1. intermediate in the aqueous cleavage of the Si-O bond of Si(CH3)2-O in the ring Si(CH3)2O(SiH2O) (a cluster model of a low-k organosilicate) by water, 3 further explicit waters, in pure water, associative path; at this point: adduct: B3LYP-D4/C-PCM Si-O distance (bond to the leaving group) 1.850 Å
2. intermediate 2 of the Si(OH)3-OSi(OSiH3)3 + HF2⁻ reaction in water (Si–O scission, cluster model of SiO2), 3 further explicit waters, etchant at 1 mol/L, associative path; at this point: adduct: B3LYP-D4/C-PCM Si-O distance (bond to the leaving group) 2.016 Å, Si-F distance (new bond) 1.680 Å, angle between the new bond and the bond to the leaving group 177 degrees
3. transition state 2 in the H3PO4-induced rupture of the Si-O bond in Si(CH3)(OH)2-OSiH3 (cluster representing a low-k organosilicate) in water, 1 further explicit water, etchant at 1 mol/L, associative path; at this point: Si-O breaks: B3LYP-D4/C-PCM Si-O distance (bond to the leaving group) 2.251 Å, magnitude of the imaginary frequency 61 cm-1
4. first reaction intermediate in the hydrolytic scission of the Si–O linkage of Si(OH)3–OSi(OSiH3)3 (modelling SiO2) by H2O in water, 3 further explicit waters, in pure water, associative path; at this point: adduct: B3LYP-D4/C-PCM Si-O distance (bond to the leaving group) 1.716 Å
5. third transition state in the aqueous cleavage of the Si-O bond of SiF-O at a bridgehead of the cage Si(OSiH2O)3SiH (a cluster model of SiO2) by HF with H3O⁺, 3 further explicit waters, etchant at 1 mol/L, its parts already together, associative path; at this point: Si-O breaks: B3LYP-D4/C-PCM Si-O distance (bond to the leaving group) 2.179 Å, magnitude of the imaginary frequency 101 cm-1
6. first transition state in the aqueous cleavage of the Si-O bond of SiF3-OH by H3PO4 with H3O⁺, 3 further explicit waters, etchant at 1 mol/L, its parts already together, associative path; at this point: Si-O forms: B3LYP-D4/C-PCM Si-O distance (bond to the leaving group) 1.617 Å, magnitude of the imaginary frequency 143 cm-1, Si-O distance (forming bond) 2.206 Å, angle between the forming bond and the bond to the leaving group 84 degrees
7. the second transition state in the aqueous cleavage of the Si-O bond of Si(OSiH3)3-OH (a cluster model of SiO2) by HO2⁻ (keeping its O-O bond), 3 further explicit waters, etchant at 1 mol/L, associative path; at this point: H transfer: B3LYP-D4/C-PCM Si-O distance (bond to the leaving group) 1.938 Å, magnitude of the imaginary frequency 277 cm-1
8. the second transition state in the aqueous cleavage of the Si-O bond of Si(OH)2-O in the ring Si(OH)2O(SiH2O)3 (a cluster model of SiO2) by HF with H3PO4, 3 further explicit waters, etchant at 1 mol/L, its parts already together, associative path; at this point: Si-O breaks and H transfer: B3LYP-D4/C-PCM Si-O distance (bond to the leaving group) 1.899 Å, magnitude of the imaginary frequency 610 cm-1
9. TS2 of aqueous HF2⁻ etching of the Si-O bond in Si(CH3)(OH)2-OSiH3, a low-k organosilicate glass cluster, no further explicit waters, etchant at 1 mol/L, associative path; at this point: Si-O breaks: B3LYP-D4/C-PCM Si-O distance (bond to the leaving group) 2.277 Å, magnitude of the imaginary frequency 155 cm-1
10. the third transition state in the aqueous cleavage of the Si-O bond of Si(NH2)3-OSiH3 (a cluster model of silicon oxynitride) by H3PO4 with H3O⁺, 3 further explicit waters, etchant at 1 mol/L, its parts already together, associative path; at this point: Si-O forms and H transfer: B3LYP-D4/C-PCM Si-O distance (bond to the leaving group) 1.621 Å, magnitude of the imaginary frequency 89 cm-1, Si-O distance (forming bond) 2.910 Å, angle between the forming bond and the bond to the leaving group 172 degrees
11. second intermediate in the aqueous cleavage of the Si-O bond of Si(OH)F2-OH by HF2⁻ with NH4⁺, 3 further explicit waters, etchant at 1 mol/L, its parts already together, associative path; at this point: adduct: B3LYP-D4/C-PCM Si-O distance (bond to the leaving group) 1.716 Å
12. second transition state in the aqueous cleavage of the Si-O bond of Si(OSiH3)3-OSiH3 (a cluster model of SiO2) by two HF, 3 further explicit waters, etchant at 1 mol/L, its parts already together, associative path; at this point: H transfer: B3LYP-D4/C-PCM Si-O distance (bond to the leaving group) 1.655 Å, magnitude of the imaginary frequency 464 cm-1
13. intermediate 2 of the Si(OH)2F-OSiH3 + HF2⁻ reaction in water (Si–O scission, cluster model of SiO2), 4 further explicit waters, etchant at 1 mol/L, associative path; at this point: adduct: B3LYP-D4/C-PCM Si-O distance (bond to the leaving group) 1.972 Å
14. the second transition state in the aqueous cleavage of the Si-O bond of Si(CH3)(OH)2-OSiH3 (a cluster model of a low-k organosilicate) by acid hydrolysis with H3O⁺, 2 further explicit waters, etchant at 1 mol/L, associative path; at this point: Si-O breaks and H transfer: B3LYP-D4/C-PCM Si-O distance (bond to the leaving group) 2.211 Å, magnitude of the imaginary frequency 157 cm-1
15. intermediate in the aqueous cleavage of the Si-O bond of Si(NH2)(OH)2-OSiH3 (a cluster model of silicon oxynitride) by HF with H3PO4, 3 further explicit waters, etchant at 1 mol/L, its parts already together, associative path; at this point: adduct: B3LYP-D4/C-PCM Si-O distance (bond to the leaving group) 1.651 Å, Si-F distance (new bond) 1.780 Å, angle between the new bond and the bond to the leaving group 92 degrees